Computed values

Q: What does r2SCAN+rVV10 give for W_6 cluster on TiN(111) with NH at 100% of the next-layer N sites (most stable structure that is 3D or stands on the surface) (remark: an idealized termination)?
A: The minimum W–W distance within the cluster is 2.37 Å, the shortest distance to a surface N atom is 2.05 Å, the net atomic charge summed over the cluster, Bader method is 2.34 e, the ms of the cluster (Hirshfeld, net) is 1.1 μB and the adhesion energy relative to the free cluster frozen in its supported geometry (positive = bound) is 8.32 eV.

Task: estimate the r2SCAN+rVV10 result for a 2-atom tungsten nucleus on the clean monoclinic HfO₂(1̄11) surface (most favorable lying-down configuration).
Answer: minimum W–W distance within the cluster 2.17 Å, shortest distance to a surface O atom 2.01 Å, net atomic charge summed over the cluster, Bader method 0.46 e, ms of the cluster (Hirshfeld, net) 0.0 μB and adhesion energy relative to the free cluster frozen in its supported geometry (positive = bound) 3.94 eV

Task: estimate the r2SCAN+rVV10 result for W6 cluster on Cu(111) (most stable structure that is 3D or stands on the surface).
Answer: minimum W–W distance within the cluster 2.43 Å, shortest distance to a surface Cu atom 2.51 Å, net atomic charge summed over the cluster, Bader method 1.15 e, ms of the cluster (Hirshfeld, net) 0.0 μB and adhesion energy relative to the free cluster frozen in its supported geometry (positive = bound) 12.78 eV

Q: What does r2SCAN+rVV10 give for W_5 on the (101) surface of α-cristobalite SiO₂ bearing 4.9 F atoms per nm² (most stable structure that is 3D or stands on the surface)?
A: The minimum W–W distance within the cluster is 2.29 Å, the shortest distance to a surface F atom is 2.12 Å, the net atomic charge summed over the cluster, Bader method is 1.02 e, the ms of the cluster (Hirshfeld, net) is 0.0 μB and the adhesion energy relative to the free cluster frozen in its supported geometry (positive = bound) is 2.76 eV.